Computed values

Hf₃TiN₄ (#221) (uniaxial strain ∥ [111]: +0.5%) was studied in r2SCAN, where its D(E) averaged from about 0.2 eV below to about 0.2 eV above EF equals 0.376 states/eV per atom, its ΔE vs. the undeformed cell equals 0.248 meV atom⁻¹ and its stress along the uniaxial loading direction (positive for tension) equals 1.714 GPa. Within PBE, InGaAsSb (R3m) (+1% biaxial strain in the (0001) plane) is found to have a D(E) averaged from about 0.2 eV below to about 0.2 eV above EF of 0.114 states/eV per atom, a ΔE vs. the undeformed cell of 1.588 meV atom⁻¹ and an average in-plane stress (tensile positive) of 0.836 GPa. Within LDA, Ni₄Hg₃Sn₃ (#10) ((001) plane strained biaxially by -1.5%) is found to have a D(E) averaged from about 0.2 eV below to about 0.2 eV above EF of 0.440 states/eV per atom, a ΔE vs. the undeformed cell of 3.798 meV atom⁻¹ and an average in-plane stress (tensile positive) of -2.348 GPa. Within r2SCAN, Si₄CGe₃ (#38) (uniaxial strain ∥ [010]: +0.8%) (remark: doubtful) is found to have a D(E) averaged from about 0.2 eV below to about 0.2 eV above EF of 0.099 states/eV per atom. AgBiGe2P4 (I-4) (+2% biaxial strain in the (001) plane, other dimensions held) was studied in LDA, where its D(E) averaged from about 0.2 eV below to about 0.2 eV above EF equals 0.194 states/eV per atom, its ΔE vs. the undeformed cell equals 8.881 meV atom⁻¹ and its average in-plane stress (tensile positive) equals 3.071 GPa. Within r2SCAN, CuIn₂GeO₆ (#187) is found to have a D(E) averaged from about 0.2 eV below to about 0.2 eV above EF of 0.080 states/eV per atom, an electron spin polarization in an energy window around EF of -48.28 % and a maximum spin magnetic moment on a single atom of 0.734 Bohr magnetons. PtCu₂NiSi₄ (#6) (same cell size and shape as PtPd₂NiSi₄) was studied in PBE, where its D(E) averaged from about 0.2 eV below to about 0.2 eV above EF equals 0.342 states/eV per atom. KFeSe₂ (#15) ((001) plane strained biaxially by +3%) was studied in r2SCAN (remark: not the ground state), where its D(E) averaged from about 0.2 eV below to about 0.2 eV above EF equals 0.338 states/eV per atom, its electron spin polarization in an energy window around EF equals 97.21 % and its maximum spin magnetic moment on a single atom equals 2.766 Bohr magnetons. Experimentally, unstrained KFeSe2 (C2/c) has an ordered moment of 3 μB (for Fe, moment perpendicular to chain). MoReTe₄ (#187) was studied in LDA (VWN), where its D(E) averaged from about 0.2 eV below to about 0.2 eV above EF equals 0.667 states/eV per atom and its maximum spin magnetic moment on a single atom equals 0.001 Bohr magnetons. HfTi₂NiSi₄ (#6) (biaxially strained by +1.5% in the (100) plane, cell otherwise fixed) was studied in r2SCAN, where its D(E) averaged from about 0.2 eV below to about 0.2 eV above EF equals 0.550 states/eV per atom and its average in-plane stress (tensile positive) equals 4.272 GPa. Zn₄P₂S (#123) was studied in WC (remark: doubtful), where its D(E) averaged from about 0.2 eV below to about 0.2 eV above EF equals 0.300 states/eV per atom. Within LDA+U, SrEu₃O₄ (#221) (remark: doubtful) is found to have a D(E) averaged from about 0.2 eV below to about 0.2 eV above EF of 0.049 states/eV per atom and an electron spin polarization in an energy window around EF of 99.67 %. TiCoIr (#74) (same cell size and shape as WCoIr) was studied in vdW-DF-cx, where its D(E) averaged from about 0.2 eV below to about 0.2 eV above EF equals 1.299 states/eV per atom. Within r2SCAN, PtAg3 (Pm-3m) (+2.25% biaxial strain in the (001) plane, other dimensions held) is found to have a D(E) averaged from about 0.2 eV below to about 0.2 eV above EF of 0.281 states/eV per atom, an average Fermi velocity of 10.02 10⁵ m/s, a ΔE vs. the undeformed cell of 14.10 meV atom⁻¹ and an average in-plane stress (tensile positive) of 5.664 GPa. Ti₂W₃Cu (#5) (at a pressure of 3 GPa) was studied in PBEsol, where its D(E) averaged from about 0.2 eV below to about 0.2 eV above EF equals 1.034 states/eV per atom. RuRhAl2 (Fm-3m) (on the lattice of RuCoAl2) was studied in PBEsol, where its D(E) averaged from about 0.2 eV below to about 0.2 eV above EF equals 0.270 states/eV per atom and its average Fermi velocity equals 8.317 10⁵ m/s.